Formula	Symmetry	Case	Theory	Formation energy with respect to competing phases (LDA) [meV/atom]
LaAg2Bi2	Cmcm	compare: mixture	LDA against the same mixture relaxed again	29
Sr$_{16}$Ge$_7$O$_{28}$(CO$_4$)	P1	compare: mixture	LDA against the same mixture relaxed again	16
LaCu2In	Fm-3m	compare: mixture	LDA against the same mixture relaxed again	64
Cu$_2$HgSnSe$_2$S$_2$	C2	compare: mixture	LDA against the same mixture relaxed again	8
V$_5$B$_6$	Cmmm	compare: mixture	LDA against the same mixture relaxed again	5
TiSn$_2$O$_4$	P4$_2$/mbc	compare: mixture	LDA against the same mixture relaxed again	-5
Pd$_7$InSi$_2$	I4/mmm	compare: mixture	LDA against the same mixture relaxed again	8
Ta4N5	I4/m	compare: mixture	LDA against the same mixture relaxed again	-18
Ni$_3$Si$_4$	R-3m	compare: mixture	LDA against the same mixture relaxed again	48
Y$_4$AsTe$_3$	Cmmm	compare: mixture	LDA against the same mixture relaxed again	21
Zr4CN3	R-3m	compare: mixture	LDA against the same mixture relaxed again	10
Ba$_2$Ga$_2$O$_5$	Pbca	compare: mixture	LDA against the same mixture relaxed again	19
Fe$_2$CuGe$_2$	Pmma	compare: mixture	LDA against the same mixture relaxed again	-142
BaPd2P4	I4/mmm	compare: mixture	LDA against the same mixture relaxed again	-4
La5Sb3	P63/mcm	compare: mixture	LDA against the same mixture relaxed again	9
La$_2$Pd$_2$Ge	C2/c	compare: mixture	LDA against the same mixture relaxed again	28
Ti$_2$NbGe$_2$	P4/mbm	compare: mixture	LDA against the same mixture relaxed again	15
AuSi	Cmcm	compare: mixture	LDA against the same mixture relaxed again	-17
CaIrCu	Imma	compare: mixture	LDA against the same mixture relaxed again	2